Simulation summary

When BeO2 in Pa-3 is calculated with HSE, the volume is 6.5 Å³/atom.

When CoTi2Cu2 in P-3m1 is calculated with GGA-PBEsol, the formation energy is 0.05 eV/atom.

We ran GGA-PBEsol on Co2CuAl3 in P3m1 and found that its volume is 13.1 Å³/atom.

We ran rVV10 on Hf3Nb2Se9Te in P3m1 (on the lattice of Hf3V2Se9Te) and found that its calculated band gap is 0.00 eV.